Task: estimate the r2SCAN result for Al1 Ga1 Nb1 Zn1 (space group I4̄m2).
Answer: E_f -0.31 eV/atom

Q: What does r2SCAN give for Cs1 O6 Os1 W1 (space group Imma)?
A: The net magnetization is 0.00 μB per atom.